First-principles data

With AK13, we obtain for germanium at the oxygen position in NiO (nickel oxide) (R-3m) (1 out of 32) a total spin moment m_s of the cell of 0.004 μ_B and a largest atomic spin magnetic moment of 1.532 μ_B. Calculations on a neutral tin monovacancy in Rb2Sn2O3 (R-3m) (periodic cell with 28 atoms) with r2SCAN (remark: doubtful: the moment doesn't fit the electron count, so bands are partly filled on this k-mesh) yield a total spin moment m_s of the cell of 1.482 μ_B and a largest atomic spin magnetic moment of 0.107 μ_B. With r2SCAN+D3(BJ)-ATM, we obtain for selenium at the chlorine position in Cs2HfF4Cl2 (C2/m) (1 out of 8) (remark: doubtful: it relaxed to a cell whose proportions differ from the given one's by over 8%) a total spin moment m_s of the cell of 1 μ_B and a largest atomic spin magnetic moment of 0.669 μ_B. Calculations on Co substituting for V in Ni3V2O8 (Cmce) (1 in 4) with r2SCAN+rVV10 yield a total spin moment m_s of the cell of 16 μ_B and a largest atomic spin magnetic moment of 2.861 μ_B.